Calculated properties

Task: estimate the GGA-PBEsol result for La replacing U in uranium nickel germanide (UNi₂Ge₂) (space group #139) (sublattice concentration 1/6).
Answer: substitution energy E_sub -1.5 eV

Task: estimate the SevenNet-0 (machine-learned potential) result for I substituting for Te (site 3 of 3) in CdZn3SeTe3 (space group R3m) (1 in 12).
Answer: substitution energy E_sub -0.2 eV

Q: What does PET-OMat-S (machine-learned potential) give for In substituting for Si in Zr6FeSi2 (space group P31m) (1 in 6)?
A: The substitution energy E_sub is 1.5 eV.

Task: estimate the MACE-MPA-0 (machine-learned potential) result for Si replacing As in MgPd₇As₂Te₂ (space group #139) (sublattice concentration 1/4).
Answer: substitution energy E_sub 0.0 eV

Q: What does rMS-RPBEl give for Y replacing Au in A15 V₃Au (sublattice concentration 1/8) (remark: doubtful: it includes the strain energy of another functional's geometry)?
A: The substitution energy E_sub is 3.3 eV.

Task: estimate the r²SCAN result for As replacing Sb in scandium palladium antimonide (ScPd₆Sb) (space group #123) (sublattice concentration 1/4).
Answer: substitution energy E_sub 0.9 eV

Q: What does HSE give for Ag replacing Pd in strontium palladium bismuth oxide (SrPdBi₂O₆) (space group #146) (sublattice concentration 1/4) (remark: doubtful: it includes the strain energy of another functional's geometry)?
A: The substitution energy E_sub is 1.1 eV.

Q: What does HSE06+D3(BJ) give for Sc substituting for In in beta-InSe (space group P63/mmc) (1 in 16)?
A: The substitution energy E_sub is -1.4 eV.